[r²SCAN+D3(BJ)] Ti2Hf3Se9Te (P3m1): unit-cell edge length a = 3.696 Å, lattice constant c = 31.03 Å
[r²SCAN+D3(BJ)] Pt2SSe2Te (Cm), Sb replacing Te (site 2 of 2), 25% Sb-doped: unit-cell edge length a = 12.14 Å, b = 3.758 Å, lattice constant c = 12.37 Å, doped-site bond distance d_avg, averaged over the 3 nearest neighbours = 2.640 Å, relative variation of the volume per atom = -2.226 %
[r²SCAN] Li2ScMnSe4 (P2/m): unit-cell edge length a = 6.535 Å, b = 3.808 Å, lattice constant c = 6.726 Å
[r²SCAN] chalcopyrite SnMgSb2, In replacing Mg, 1/10 substitution: unit-cell edge length a = 6.571 Å, lattice constant c = 13.00 Å, doped-site bond distance d_avg, averaged over the 4 nearest neighbours = 2.862 Å, relative variation of the volume per atom = 0.927 %
[r²SCAN] Ba5As2 (C2/c), Sr replacing Ba (4-fold site), 10% Sr-doped: unit-cell edge length a = 17.82 Å, b = 7.622 Å, lattice constant c = 8.730 Å, doped-site bond distance d_avg, averaged over the 4 nearest neighbours = 3.294 Å, relative variation of the volume per atom = -1.915 %
[r²SCAN] Ca3LaPt8 (P1): unit-cell edge length a = 5.447 Å, b = 5.447 Å, lattice constant c = 9.411 Å
[HSE] chalcopyrite GaCuTe2, As replacing Ga, 25% As-doped: unit-cell edge length a = 6.105 Å, lattice constant c = 12.15 Å, doped-site bond distance d_avg, averaged over the 4 nearest neighbours = 2.789 Å, relative variation of the volume per atom = 2.368 %
[r²SCAN] FeNaCs2Br6 (I4/mmm) (remark: not the ground state): unit-cell edge length a = 7.743 Å, lattice constant c = 10.95 Å